Computed values

Formula	Space group	Method	Largest atomic moment [μB]	Magnetisation [T]	Size of the spin polarisation at Fermi level [%]	Lead of parallel spins over the best other order [meV per magnetic atom]
ZrCoRuAl	#119	r2SCAN	0.98	0.00	0.0	-31